First-principles data

Within r²SCAN ΔSCF on r²SCAN+rVV10 geometries, a Cl atom (in Cl5W; bonded to W; Cl-W 2.32 Å; one of 2 alike) of reacted WCl6 (split into Cl5W (on Hf and O) and Cl (on Hf)) on hydroxylated monoclinic HfO2(-111), with 2.3 terminal OH and 2.3 bridging OH per nm² (coverage 0.76 per nm²) (remark: not checked against measurements; other products may be lower) is found to have a Cl 2p3/2 binding-energy shift excluding final-state relaxation, relative to Cl bound to W in gaseous WCl6 of -1.04 eV.
A Cl atom (bonded to Mo) of intact adsorbed MoCl5 on bare CoSi2(111) slab whose topmost trilayer is Si–Co–Si (at a coverage of 0.91/nm²) was studied in r²SCAN ΔSCF on r²SCAN+rVV10 geometries (remark: not checked against measurements; at best metastable, as a reacted form is lower), where its Cl 2p3/2 BE shift, initial-state part (adsorbate-free surface WF added, reference: Cl bonded to H in gas-phase HCl) equals -0.96 eV.
Within r²SCAN ΔSCF on r²SCAN+rVV10 geometries, a Cl atom (bonded to Nb; Cl-Nb 2.33 Å; one of 4 alike) of intact adsorbed NbCl5 on Si(100)-(2×1) with the dangling bond of every dimer atom saturated by one H (at a coverage of 0.85/nm²) (remark: not checked against measurements) is found to have an initial-state part of the Cl 2p3/2 BE shift, referenced to Cl bonded to Nb in gaseous NbCl5, mean over 5 such atoms of -0.71 eV.